| Crystal | Case | Theory | Shortest Cl-Ru distance [Å] | Shortest Cl-Al distance [Å] | Expansion normal to the boundary, relative to the clean one [Å] |
|---|---|---|---|---|---|
| Cl-on-Ru substitutional defect at a CsCl-type RuAl Σ5 (210)[001] symmetric tilt CSL boundary | 0.84 solute atoms per nm² | r2SCAN meta-GGA | 2.32 | 2.65 | -0.01 |